We ran a hydrogen-like model (on r²SCAN's band mass) on a substitutional Si impurity at the Al site (SiAl) in InAl4N5 [Cmc21, No. 36] (remark: a hydrogen-like estimate) and found that its Si donor level below the conduction band minimum (HSE06) is 0.05 eV and its deepest defect level from the nearest band edge (HSE06) is 0.05 eV. When ScTa4C4(100) surface [I4/m, No. 87] is calculated with r2SCAN, the workfunction is 3.3 eV.